DFT results

[DFT-PBE] Ru2GeSi in Fm-3m, No. 225: Debye characteristic temperature from elastic data = 431.6 K